Q: What does LDA give for ordered Sn0.25Ge0.5Si0.25C (I-4) (remark: doubtful: it includes the strain energy of another functional's geometry)?
A: The energy of mixing from SnGe6Si and SnC6Si in the I-4 structure is -81.83 meV/atom.